With HSE06, we obtain for substitutional Mo on the Pd site (Mo_Pd) in GeNiPd in P4/nmm, #129 (12.5% Mo doping) an average DOS within approximately ±0.4 eV of the Fermi level of 0.239 states/eV per atom.

With HSE06, we obtain for the neutral Ba vacancy (V_Ba) (16-fold site) in Al6Ba5 in P-6m2, #187 (supercell of 33 atoms, under aluminum-rich conditions) (remark: doubtful: it includes the strain energy of another functional's geometry) a formation energy E_f of 1.0 eV.

With r²SCAN, we obtain for neutral O at an interstitial site (O_i) in IrPTi in Pnma, #62 (24-atom simulation cell, with respect to the elemental phases) a formation energy E_f of -0.6 eV.

With LDA, we obtain for a (001)-oriented Al2CoHf surface in Cmcm, #63 (film 6.6 angstroms in thickness) (remark: doubtful: it includes the strain energy of another functional's geometry) a surface energy per unit area of 2.3 J m⁻².